[LDA] Y2ScInN4 (R3m): volume per atom = 12.7 Å³/atom
[PBEsol] NaBiSeTe (R3m, #160): average electron effective mass = 0.14 m_0
[GFN1-xTB (tight binding)] ordered Si0.25Ge0.75 (P3m1, #156) (remark: without LO-TO splitting): highest phonon wavenumber at q = 0 (without LO–TO splitting) = 324 cm^-1
[PET-OMat-S (machine-learned potential)] Ti3Mn3InBi (Amm2, #38): E_f = 0.06 eV per atom
[PBEsol] YPd2Si2 (I4/mmm, #139): average DOS within approximately ±0.2 eV of the Fermi level = 0.486 states/eV per atom
[MACE-MPA-0 (machine-learned potential)] PtNiAu2 (P2/m, #10): bulk modulus B_0 = 172 GPa
[LDA] CoIrGeSi (Pmn21, #31): volume per atom = 13.3 Å³/atom
[MACE-MPA-0+D3(BJ) (machine-learned potential)] lead metastannate (PbSnO3) (Cmcm, #63): lowest Γ-point phonon frequency excluding acoustic modes (imaginary reported as negative) = 48.88 cm^-1
[r²SCAN] barium hexaboride (BaB6) (Pm-3m, #221), -3.6% equibiaxial strain in (110): E_strained − E_unstrained = 38.24 meV atom⁻¹, mean in-plane stress σ_∥ (positive = tensile) = -15.57 GPa
[PBE] sudovikovite (platinum diselenide) (remark: doubtful): average DOS within approximately ±0.2 eV of the Fermi level = 0.227 states/eV per atom, average Fermi velocity = 3.919 10⁵ m/s
[rev-vdW-DF2] ReSSe (P63mc), at 3 GPa: cell parameter a = 3.122 Å, unit cell dimension c = 12.49 Å, mass density = 9.360 g/cc, ⟨d_NN⟩ = 2.436 Å, distance from sulfur to the closest atom in its first coordination shell = 2.367 Å, maximum distance from S to its first-shell neighbors = 2.367 Å
[PBE] diamond cubic silicon: Poisson's ratio (Hill) = 0.215, Vickers hardness (empirical model) = 9.409 GPa, aggregate compressional wave velocity V_P = 8.683 km/s, transverse acoustic velocity v_T in polycrystalline form = 5.229 km/s, θ_D from the mean sound velocity = 629.4 K; vs experimental value: Poisson's ratio 0.27 (diamond, single crystal, 300 K), Knoop hardness 1150 kgf/mm², or 11.28 GPa (diamond, 300 K), longitudinal speed of sound 8433 m/s (diamond structure), transverse speed of sound 5.344 km/s (cubic, 0 K), Debye temperature 640 K